1. H-covered GaP(001)-2×2, neutral Bi atom on P's site, 1 H atom per dimer, A_cell = 1.18 nm²: ωB97M-V//r2SCAN+rVV10 (remark: r2SCAN+rVV10 missed its lab check; includes a rearrangement of the surface) segregation energy from the ninth atomic layer to the top atomic layer (a covered site) (negative if favourable) -0.36 eV